At the rev-vdW-DF2 level, AgF2H (space group P63/mmc) (+3% shear strain between [1-100] and [0001]) shows a τ of 0.124 GPa.